Calculated properties

aqueous cleavage of the Si-O bond of SiF-O at a corner of the cage Si4O6, whose other corners bear H (a cluster model of SiO2) by water (helped by H3PO4), associative alternative to the lowest reaction path identified, at 1 M etchant with 3 more explicit waters; r2SCAN-D4/SMD//B3LYP-D4 (remark: this method missed its lab check); free energy of activation ΔG_act (25 °C, max. rise from reactants or any prior minimum) 35.0 kJ mol⁻¹
aqueous acid attack by H3O⁺ on cluster-modeled ScN (Sc(OH)2(H2O)-NHSc(OH)2(H2O)) with hydrolytic Sc-N bond rupture, 1 M etchant, +3 explicit H2O, hydrolytic cleavage; ωB97M-V/C-PCM//B3LYP-D4 (remark: this method missed its lab check; the metal has fewer neighbors than in many solids, so may react far more easily than its film; the metal may hold too few waters; ωB97M-V's barriers on metals are below measured ones; forms with a further bridge, which can be much lower, were left out); free energy of activation ΔG_act (25 °C, max. rise from reactants or any prior minimum) 53.1 kJ mol⁻¹; lg(k/s⁻¹) per bond from Eyring theory at 25 °C and c(etchant) = 1 mol/L 3.5
Ti–N bond scission by HCl(aq) in the TiF3-NH2 cluster model of an oxidized Ti nitride surface, via initial addition of the incoming ligand to the metal, 1 M etchant as a preformed complex, 3 added explicit waters; ωB97M-V/SMD//B3LYP-D4 (remark: this method missed its lab check; the metal has fewer neighbors than in many solids, so may react far more easily than its film; the metal may hold too few waters; ωB97M-V's barriers on metals are below measured ones); free energy of activation ΔG_act (25 °C, max. rise from reactants or any prior minimum) 64.5 kJ mol⁻¹; lg(k/s⁻¹) per bond from Eyring theory at 25 °C and c(preassociated etchant) = 1 mol/L 1.5
aqueous acid attack by H3O⁺ on cluster-modeled SiO2 (SiF3-OSiH3) with hydrolytic Si-O bond rupture, plus 4 explicit H2O, etchant conc. 1 M, proceeding associatively; ωB97M-V/C-PCM//B3LYP-D4 (remark: this method missed its lab check; probably too high, as the hydronium must stay beside the bond); free energy of activation ΔG_act (25 °C, max. rise from reactants or any prior minimum) 68.6 kJ mol⁻¹; lg(k/s⁻¹) per bond from Eyring theory at 25 °C and c(etchant) = 1 mol/L 0.8
the aqueous cleavage of the Si-Si bond of SiH(SiH3)2-SiH3 (a cluster model of silicon) by HF, 4 further explicit waters, etchant at 1 mol/L, an alternative to the lowest path found, direct path with no adduct; DLPNO-CCSD(T)/CBS//B3LYP-D4 plus ωB97M-V/SMD solvation (remark: this method missed its lab check); free energy of activation ΔG_act (25 °C, max. rise from reactants or any prior minimum) 140.2 kJ mol⁻¹
aqueous cleavage of the Si-C bond of SiF3-CH=CH2 (a cluster model of a low-k film, as made or after a plasma) by acid hydrolysis with H3O⁺, plus 3 explicit H2O, etchant conc. 1 M, proceeding associatively; DLPNO-CCSD(T)/CBS//B3LYP-D4 plus ωB97M-V/SMD solvation (remark: this method missed its lab check; probably too high, as the hydronium must stay beside the bond); free energy of activation ΔG_act (25 °C, max. rise from reactants or any prior minimum) 165.0 kJ mol⁻¹; lg(k/s⁻¹) per bond from Eyring theory at 25 °C and c(etchant) = 1 mol/L -16.1
aqueous-phase rupture of the Si-H bond of the Si model Si(SiH3)(OH)2-H by HF2⁻ accompanied by NH4⁺, associative mechanism, 3 additional explicit waters, preformed etchant complex at 1 mol/L; ωB97M-V/SMD//B3LYP-D4 (remark: this method missed its lab check); free energy of activation ΔG_act (25 °C, max. rise from reactants or any prior minimum) 65.5 kJ mol⁻¹; lg(k/s⁻¹) per bond from Eyring theory at 25 °C and c(preassociated etchant) = 1 mol/L 1.3
aqueous Si-O scission with the H3PO4/H3O⁺ pair as the etchant (SiF3-OSi(OH)3 cluster for SiO2), associative mechanism, 3 additional explicit waters, preformed etchant complex at 1 mol/L; PBE0-D3(BJ)/SMD//B3LYP-D4 (remark: this method missed its lab check); free energy of activation ΔG_act (25 °C, max. rise from reactants or any prior minimum) 61.5 kJ mol⁻¹; lg(k/s⁻¹) per bond from Eyring theory at 25 °C and c(preassociated etchant) = 1 mol/L 2.0
water-induced Ta–N bond breaking at an oxidized tantalum nitride surface under aqueous conditions (cluster model: TaO(OH)2-NHTaO(OH)2), extra explicit H2O: 3, medium: pure water, reaction: hydrolysis; ωB97M-V/SMD//B3LYP-D4 (remark: this method missed its lab check; the metal has fewer neighbors than in many solids, so may react far more easily than its film; the metal may hold too few waters; ωB97M-V's barriers on metals are below measured ones; forms with a further bridge, which can be much lower, were left out); free energy of activation ΔG_act (25 °C, max. rise from reactants or any prior minimum) 44.0 kJ mol⁻¹
breaking of the Si-N bond of the SiN_x model cluster Si(NH2)F2-N(SiH3)2 by the H3PO4/H3O⁺ pair in water, extra explicit H2O: 3, etchant: 1 mol/L, preassociated, mechanism: associative, path: alternative to lowest found; r2SCAN-D4/SMD//B3LYP-D4 (remark: this method missed its lab check; rough, as a constrained structure stands in for a saddle; ωB97M-V's Si-N barriers are far below those from measured etch rates); free energy of activation ΔG_act (25 °C, max. rise from reactants or any prior minimum) 33.5 kJ mol⁻¹
Ge wet-etch step modeled by Ge-Ge cleavage of the Ge(GeH3)(OH)2-GeH3 cluster with HF in water, 1 further explicit water, etchant at 1 mol/L, direct path with no adduct; ωB97M-V/C-PCM//B3LYP-D4 (remark: this method missed its lab check; ωB97M-V's barriers for Ge and SiGe are far above those from measured etch rates); free energy of activation ΔG_act (25 °C, max. rise from reactants or any prior minimum) 192.3 kJ mol⁻¹; lg(k/s⁻¹) per bond from Eyring theory at 25 °C and c(etchant) = 1 mol/L -20.9
the aqueous cleavage of the In-O bond of InF2(H2O)-OIn(OH)2(H2O) (a cluster model of In2O3) by F⁻, 3 further explicit waters, etchant at 1 mol/L, an alternative to the lowest path found, a path on which the metal first binds the new group; LC-ωPBE-D3(BJ)/SMD//B3LYP-D4 (remark: this method missed its lab check; the metal has fewer neighbors than in many solids, so may react far more easily than its film; the metal may hold too few waters; ωB97M-V's barriers on metals are below measured ones; forms with a further bridge, which can be much lower, were left out); free energy of activation ΔG_act (25 °C, max. rise from reactants or any prior minimum) 58.9 kJ mol⁻¹
the aqueous cleavage of the Si-O bond of Si(OH)3-OH by F⁻, 6 further explicit waters, etchant at 1 mol/L, associative path; ωB97M-V/C-PCM//B3LYP-D4 (remark: this method missed its lab check); free energy of activation ΔG_act (25 °C, max. rise from reactants or any prior minimum) 60.8 kJ mol⁻¹; lg(k/s⁻¹) per bond from Eyring theory at 25 °C and c(etchant) = 1 mol/L 2.1
the aqueous cleavage of the Si-N bond of Si(CH3)2(NH2)-NHSiH3 (a cluster model of SiCN) by H2F3⁻, 3 further explicit waters, etchant at 1 mol/L, an alternative to the lowest path found, associative path; PBE0-D3(BJ)/SMD//B3LYP-D4 (remark: this method missed its lab check; ωB97M-V's Si-N barriers are far below those from measured etch rates); free energy of activation ΔG_act (25 °C, max. rise from reactants or any prior minimum) 53.3 kJ mol⁻¹
breaking of the silicon-silicon bond in SiH2(SiH3)-SiH3 (a molecular model of silicon) by the OH⁻ ion in water, plus 4 explicit H2O, etchant conc. 1 M, proceeding associatively; ωB97M-V/C-PCM//B3LYP-D4 (remark: this method missed its lab check); free energy of activation ΔG_act (25 °C, max. rise from reactants or any prior minimum) 48.7 kJ mol⁻¹; lg(k/s⁻¹) per bond from Eyring theory at 25 °C and c(etchant) = 1 mol/L 4.3
aqueous cleavage of the Si-O bond of Si(C(CH3)3)(CH3)2-OSiH3 (a cluster model of a silylated oxide or low-k film) by water (helped by H3PO4), adduct-free direct pathway, 1 M etchant, 3 added explicit waters; r2SCAN-D4/SMD//B3LYP-D4 (remark: this method missed its lab check); free energy of activation ΔG_act (25 °C, max. rise from reactants or any prior minimum) 124.0 kJ mol⁻¹; lg(k/s⁻¹) per bond from Eyring theory at 25 °C and c(etchant) = 1 mol/L -8.9